First-principles data

an α-In2Se3-type monolayer of In2S3, at -4% biaxial strain, uniform polarization reversal at fixed lattice; HSE06 on r2SCAN+rVV10 geometries (remark: not checked against measurements; not at this method's own saddle); switching barrier: 11.76 meV per 5-atom cell